Computed values

DFT-HSE06 run on Fe5Pt4Pd (110) surface [P4/mmm, tetragonal], 3.8 Å thin film (remark: doubtful: the cells may be in different spin or electronic states, so their differences needn't come from the stated change) finished: magnetic moment per atom = 1.9 μB/atom
DFT-PBEsol run on IrCo3 [P-6m2, hexagonal] finished: magnetic moment per atom = 1.2 μB/atom